DFT results

Formula & Symmetry & Case & Theory & Shear modulus G [GPa] & Modulus of elasticity [GPa] \\
\hline
InB5O8(OH)2 & C2 & - & r²SCAN & 114 & 287 \\
Li2PbO3 & C2/c & - & r²SCAN & 53 & 133 \\
TlClO3 (thallium chlorate) & R3m & non-spin-polarized & r²SCAN+rVV10 & 13.5 & 35.1 \\
Sm3Ga5SnO14 & P3 & - & r²SCAN & 50 & 135 \\